O on N's site next to interstitial O in beta-Si3N4 (P63/m) (charge 0, spin 1/2, on the N site with 3 Si at a mean 1.73 Å, about Cs symmetry, nucleus: Si with 4 N at 1.71 to 1.77 Å, 2.92 Å from the atom with the most spin, mean of 2 alike) was studied in r2SCAN on HSE06 geometries (remark: the isotropic part lacks core polarization), where its isotropic ²⁹Si hyperfine parameter A_iso equals 9.34 MHz and its A_dip(²⁹Si) (A∥ = A_iso + 2A_dip) equals -0.84 MHz.
Within PBEsol on HSE06 geometries, oxygen in an interstitial position next to oxygen in an interstitial position in 4H-silicon carbide (4H polytype, charge -1, spin 1/2, about C1 symmetry, nucleus: Si with 2 O at 1.63 to 1.75 Å and 3 C at 1.87 to 1.95 Å, 1.95 Å from the atom with the most spin) (remark: this charge is never the stable one; the isotropic part lacks core polarization) is found to have an isotropic ²⁹Si hyperfine parameter A_iso of 7.31 MHz and an A_dip(²⁹Si) (A∥ = A_iso + 2A_dip) of -3.83 MHz.
Within r2SCAN on HSE06 geometries, substitutional boron next to substitutional platinum in silicon (charge 0, spin 1/2, about C3v symmetry, nucleus: Si with 4 Si at 2.36 to 2.37 Å, 5.77 Å from the atom with the most spin, mean of 3 alike) (remark: the isotropic part lacks core polarization) is found to have an isotropic ²⁹Si hyperfine parameter A_iso of -6.60 MHz and an A_dip(²⁹Si) (A∥ = A_iso + 2A_dip) of -1.39 MHz.
Within r2SCAN on HSE06 geometries, a zirconium dopant on a silicon site next to hydrogen in an interstitial position in α-quartz silica (P3221, No. 154) (charge 0, spin 1/2, about C1 symmetry, nucleus: Si with 4 O at 1.61 to 1.67 Å, 3.14 Å from the atom with the most spin) (remark: this charge is never the stable one; the isotropic part lacks core polarization) is found to have an isotropic ²⁹Si hyperfine parameter A_iso of -19.1 MHz and an A_dip(²⁹Si) (A∥ = A_iso + 2A_dip) of -4.83 MHz.